Crystal  Space group  Method  ΔH$_{f}$ [eV/atom]
Ta$_{4}$SiC$_{2}$  Cmcm, orthorhombic  DFT (r2SCAN)  -0.62